1. tetragonal MgCrSi in P4/nmm: PBEsol formation energy -0.12 eV/atom